Computed values

| crystal | symmetry | functional | bulk modulus [GPa] |
|---|---|---|---|
| NaCu₂Te₂ | P3̄m1, trigonal | r²SCAN+rVV10 | 42 |